Calculated properties

Compound & Symmetry & System & Method & E_step(unrelaxed) − E_step(relaxed) per step period [meV] & Additional missing neighbours per period along the step compared with the terraces (within 3.20 Å) & Period along the step edge [Å] & Height difference between adjacent terraces [Å] \\
\hline
Rh & Fm-3m, #225 & [1-12] step on the (110) surface, unreconstructed, one layer high, from the vicinal (13 11 -1) surface with terraces 13.1 Å wide & GGA-PBEsol & 23 & 1 & 4.62 & 1.33 \\